According to r2SCAN+U+rVV10, Rb2TlMoCl6 (P21/m, No. 11) has a field gradient Vzz (Tl) of -5.65 ×10²¹ V/m², a field gradient's asymmetry (Tl) of 0.54, a field gradient Vzz (Mo) of 0.30 ×10²¹ V/m², a field gradient's asymmetry (Mo) of 0.98, a quadrupole coupling size (Mo) of 0.158 MHz and a highest NQR line (Mo) of 0.042 MHz.